First-principles data

crystal & space group & case & functional & remark & result & measured \\
\hline
silver subfluoride (Ag$_2$F) & - & (11$\bar{2}$0) surface, 4.4 Å thick layer & DFT (PBE) & doubtful: it includes the strain energy of another functional's geometry & E$_{surf}$ 0.67 J m⁻² & - \\
rock-salt SnSe (001) surface & Fm$\bar{3}$m & 9.0 Å thick layer & DFT (r2SCAN) & - & theoretical band gap 0.43 eV & bulk SnSe (Pnma): band gap 0.9 eV (indirect) \\
TiB & Pnma & (010) surface, 7.6 Å film & DFT (PBEsol) & - & E$_{surf}$ 3.48 J m⁻² & - \\
W2S3Se & Cm & sheet, 1 layer & hybrid DFT (HSE06) & - & theoretical minimum direct band gap 2.424 eV & - \\
alpha-SnS (010) surface & - & 6.0 Å thick layer & HSE06@PBE & - & ionization energy 5.53 eV & SnS (Pnma): ionisation energy 4.71 eV (single crystal, 300 K, XPS) \\
InGa$_2$N$_3$ & P3m1 & neutral gallium-on-indium antisite (Ga$_{In}$) (site 1 of 2), 36 atoms per supercell & DFT (LDA) & - & theoretical widest gap in the density of states around E$_F$ 0.682 eV; theoretical electronic gap between occupied and empty levels 0.682 eV & - \\
VCr$_3$O$_4$Br$_4$ & - & atomically thin sheet & PET-OMat-S (machine-learned potential) & - & mixing enthalpy ΔH$_{mix}$ with respect to VOBr and CrOBr in the same 2D structure -0.167 meV atom⁻¹ & - \\
ordered PtSe$_{0.5}$Te$_{1.5}$ (010) surface & Cm & 8.0 Å thick layer & DFT (PBEsol) & - & mean nearest-neighbour (NN) spacing 2.545 angstrom; height difference between the highest and lowest nuclei in the film 6.159 angstrom; shortest interatomic contact 2.425 angstrom & - \\
CdZnSeTe (11$\bar{2}$0) surface & R3m & 4.3 Å thick layer & HSE06@PBE & - & ionization energy 6.11 eV & - \\
In$_6$Se$_5$S & Cm & atomically thin sheet, 2-layer-thick film & PBE+D3(BJ) & doubtful & EA 4.66 eV & - \\
NaBiTe$_2$ (11$\bar{2}$0) surface & R$\bar{3}$m & 9.0 Å thick layer & AM05 & - & ionization energy 4.86 eV & - \\
GeSSe & - & chlorine on the sulfur site (Cl$_{S}$) in a sheet, 1 of 12 replaced & DFT (PBEsol) & doubtful & workfunction 5.89 eV & - \\
Al$_6$P$_5$N & P31m & neutral aluminum vacancy (V$_{Al}$) (site 1 of 3), 36-atom supercell, referenced to the pure elements & DFT (PBEsol) & doubtful & formation enthalpy 5.18 eV & - \\
BaMg4La & F-43m & neutral La interstitial, 24-atom cell & DFT (PBE) & - & DOS within ~0.4 eV of E$_F$ 0.834 states/eV per atom & - \\
In$_4$GaAs$_2$Sb$_3$ (11$\bar{2}$0) surface & R3m & 6.7 Å thick layer & DFT (PBE) & - & EA 4.32 eV & - \\
ordered InAs$_{0.4}$Sb$_{0.6}$ & Cm & neutral indium vacancy (V$_{In}$) (site 4 of 5), 30 atoms per supercell & DFT (PBE) & - & mean outward displacement of first-shell atoms from the defect site -0.491 angstrom; max. displacement of host atoms 0.551 angstrom & - \\
SrPtSi (001) surface & P2$_1$3 & 13.1 Å thick layer & AM05 & - & workfunction 2.86 eV & - \\
zinc-blende GaN (110) surface & F$\bar{4}$3m & 4.8 Å thick layer & DFT (PBEsol) & - & ionization energy 5.62 eV & GaN (P63mc): ionisation energy 7.5 eV (p-type; sum of electron affinity and band gap) \\
MgPbSSe (11$\bar{2}$0) surface & R3m & 6.1 Å thick layer & PBE0@PBE & - & theoretical minimum direct band gap 2.144 eV & - \\
spinel Zn$_2$SnO$_4$ & Fd$\bar{3}$m & neutral oxygen vacancy (V$_{O}$), 28 atoms per supercell & HSE06@PBE & - & theoretical widest gap in the density of states around E$_F$ 1.677 eV; theoretical electronic gap between occupied and empty levels 1.677 eV & - \\
ordered GeS$_{0.5}$Te$_{0.5}$ & Cm & neutral germanium vacancy (V$_{Ge}$) (6-fold site), 36 atoms per supercell & DFT (PBEsol) & - & theoretical widest gap in the density of states around E$_F$ 0.685 eV; theoretical electronic gap between occupied and empty levels 0.000 eV & - \\
WGeSi (110) surface & I4mm & 6.9 Å thick layer & DFT (PBEsol) & - & mean nearest-neighbour (NN) spacing 2.541 angstrom; height difference between the highest and lowest nuclei in the film 5.013 angstrom; shortest interatomic contact 2.485 angstrom & - \\
BaRhAgAs$_2$ (100) surface & I$\bar{4}$m2 & 4.4 Å thick layer & DFT (PBEsol) & doubtful: it includes the strain energy of another functional's geometry & E$_{surf}$ 0.65 J m⁻² & - \\
InSe & R3m & atomically thin sheet, 2-layer-thick film & HSE06@PBE & - & theoretical minimum direct band gap 1.739 eV & bulk InSe (rhombohedral, R3m): smallest direct gap 1.35 eV \\
RuCoSi$_2$ & P4/mmm & - & MACE-MPA-0 (machine-learned potential) & - & wavenumber of the lowest-lying optical phonon at the Brillouin zone centre (negative if imaginary) 121.2 cm⁻¹ & - \\
PbSnSSe (11$\bar{2}$0) surface & R3m & 8.5 Å thick layer & DFT (PBE) & - & EA 3.48 eV & - \\
LaBi3 & Pm-3m & (111) surface, 11.6 Å film & DFT (r2SCAN) & doubtful: it includes the strain energy of another functional's geometry & E$_{surf}$ 0.45 J m⁻² & - \\
La$_2$RuMnSi$_2$ & P$\bar{4}$m2 & - & DFT (PBE) & - & a-axis lattice constant 4.132 angstrom; unit-cell parameter c 7.460 angstrom; calculated density 6.388 g/cm³; mean nearest-neighbour (NN) spacing 2.670 angstrom; mean interatomic distance between manganese and its 4 nearest neighbouring atoms 2.448 angstrom & - \\
Ba$_2$PbZn$_3$O$_6$ & C2 & - & DFT (PBEsol) & - & mixing enthalpy with respect to P3121 BaZnO$_2$ and P3121 PbZnO$_2$ -4.361 meV atom⁻¹ & - \\
AuSn$_4$ & - & (001)-oriented film, ~10 Å thick, outermost Sn replaced by Bi & DFT (PBEsol) & - & mean nearest-neighbour (NN) spacing 2.801 angstrom; vertical height h between the lowest and highest atoms 8.582 angstrom; nearest-neighbor distance between a substituted site and the rest of the film 2.798 angstrom & - \\
ordered Ge$_{0.25}$Si$_{0.75}$ (100) surface & Pmn2$_1$ & film thickness: 5.8 Å, termination: H & DFT (LDA) & - & ionization energy 4.68 eV & - \\
Ga3Al2PSb2As2 & Cm & - & DFT (r2SCAN) & doubtful: it includes the strain energy of another functional's geometry & mixing enthalpy with respect to Cm Ga$_3$Al$_2$PAs$_4$ and Cm Ga$_3$Al$_2$PSb$_4$ 15.58 meV atom⁻¹ & - \\